DFT results

crystal  system  method  remark  result
O-deficient site (V_O) with 2 F added, close to the a-HfO₂/a-InGa₃Zn₂O₈ interface  distance from interface 1 into the amorphous HfO₂: 2.0 Å  HISS  one site in one model; a metastable level in HSE06; includes a wider rearrangement of the stack; the same calculation in HSE06 missed its lab check  thermodynamic transition level ε(+2/+1) relative to the valence band maximum of amorphous InGa₃Zn₂O₈ 2.65 eV
the reaction 1/2 [Al(N(CH3)2)3]2(g) + RhCp(CO)2(g) → RhAl(s) + CpH(g) + 3 CH3NCH2(g) + 2 CO(g) + H2(g)  -  ωB97M-V with measured sublimation enthalpies and rev-vdW-DF2's formation energy of the solid  this method missed its lab check  ΔH(298 K) of reaction 3.45 eV
an isolated pair of neutral Cl and Ar atoms  lowest electronic state found, relative to the separate atoms  scalar-relativistic Hartree-Fock  not checked against measurements  interaction energy at a separation of 0.45 Å 989.4 eV; interaction energy at a separation of 0.5 Å 747.2 eV; interaction energy at a separation of 0.6 Å 460.0 eV; interaction energy at a separation of 0.7 Å 305.0 eV; interaction energy at a separation of 0.8 Å 208.4 eV; interaction energy at a separation of 0.9 Å 138.1 eV
single molybdenum atom substituted into the tungsten lattice 2.2 Å beneath the (110) face  -  rev-vdW-DF2  -  z(Mo) − z(top atoms of clean surface) -2.17 angstrom; Mo displacement from the ideal lattice site 0.00 angstrom; minimum Mo–W interatomic distance 2.68 angstrom; Bader effective charge of Mo 0.15 e; largest atomic displacement in the host lattice 0.01 angstrom
amorphous InGaZnO4 of low density (5.53 g/cm³)  O atom (neighbours Zn at 1.88 Å (which has 2 O), Zn at 1.90 Å (4 O), In at 2.14 Å (5 O); 3.37 Å from the defect) at an O vacancy holding one H (charge 0; as H on metal; the missing O was bonded to 2 In, 1 Ga and 1 Zn; nearest metals Zn at 1.6 Å, In at 2.1 Å, In at 2.7 Å, Ga at 3.2 Å and Zn at 3.5 Å)  DFT-r2SCAN  a learned potential made the glass; this form is never the stable one in HSE06  s-orbital spin population in the atom's PAW sphere 0.004 electrons; α minus β p-electron population in the atom's PAW sphere 0.051 electrons
Si₀.₅Ge₀.₅(100)-2×1 capped with one H per dimer atom  etch step (*Ge)(*GeH)(*Si)SiH + H2O(g) + H2O(g) → (*Ge)(*GeH)(*Si)Si(OH) + H2(g) + H2O(g) (H2O replacing H, with a second H2O as the proton's relay), reactant-state bonds at one Si centre: r(Si–H) = 1.49 Å, r(Si–Si) = 2.36 Å, r(Si–Ge) = 2.40/2.45 Å, cell area = 1.22 nm²  transition-state theory on rev-vdW-DF2//r²SCAN+rVV10  r2SCAN+rVV10 missed its lab check on barriers; one random arrangement of the alloy  log10 of the rate coefficient in s⁻¹ for crossing the activation barrier from the adsorbed state, 25 °C -5.1; log10 of the rate coefficient in s⁻¹ for crossing the activation barrier from the adsorbed state, 250 °C 1.4; log10 of the rate coefficient in s⁻¹ for crossing the activation barrier from the adsorbed state, 600 °C 4.6
gas-phase reaction Ru(dmbd)(CO)3 → Ru(CO)3 + dmbd  dmbd: 2,3-dimethylbutadiene  PBE0-D3(BJ)  not checked against measurements  bond-breaking enthalpy at 298 K 277.6 kJ mol⁻¹; reaction entropy change at 298 K, 1 bar 202 J/(mol K)
fluorinated monoclinic HfO2(-111), with 18.3 F per nm²  O atom (bonded to C, and to Hf of the surface) of intact adsorbed Mo(CO)6, coverage 0.76 per nm²  r²SCAN ΔSCF on r²SCAN+rVV10 geometries  not checked against measurements; the surface is metastable, as it has a lower form; a bond of the surface opens  core-level O 1s binding-energy shift (relative to O bonded to C in gaseous hexacarbonylmolybdenum) -0.04 eV; initial-state part of the O 1s shift (relative to O bonded to C in gaseous hexacarbonylmolybdenum) 1.05 eV; final-state (screening) part of the O 1s shift (relative to O bonded to C in gaseous hexacarbonylmolybdenum) -1.09 eV
BCl₃ adsorbed on low-cristobalite SiO₂(101) with a surface Si–CH₃ density of 4.9 nm⁻²  molecular adsorbate, areal density 0.61 nm⁻²  rev-vdW-DF2//r²SCAN+rVV10  not checked against measurements  ΔE_ads (negative means binding) -0.23 eV
isolated neutral Ca–Sn atom pair  spin treatment: unrestricted, state: lowest found  scalar-relativistic r²SCAN  -  expectation value of S² at a separation of 0.25 Å 1.00; expectation value of S² at a separation of 0.3 Å 0.00; expectation value of S² at a separation of 0.35 Å 2.00; expectation value of S² at a separation of 0.4 Å 2.01; expectation value of S² at a separation of 0.45 Å 2.01; expectation value of S² at a separation of 0.5 Å 2.01
gaseous TiCl(NH3)  name: amminechlorotitanium  CCSD(T)//ωB97X-D3(BJ)  not checked against measurements  vertical detachment energy of the anion 0.79 eV
Ga-doped wurtzite Al₀.₆₇Sc₀.₃₃N with Ga on 16.7% of cation sites  (0001) film, +1% biaxial strain, one Al₂₄Sc₁₆Ga₈N₄₈ SQS, single-domain  r²SCAN+rVV10  this method missed its lab check  clamped-film piezoelectric coefficient d33,f along the film normal 13.99 pm/V